DFT results

CaSn2N2 [R-3m] / rev-vdW-DF2 / heat of formation -0.47 eV/atom
rhombohedral Al2 In3 P1 Sb4 [No. 160], (0001) in-plane biaxial strain of +3% / PET-OMat-S (machine-learned potential) / frequency of the lowest Γ-point optical mode (negative values denote imaginary frequencies) 25.36 cm⁻¹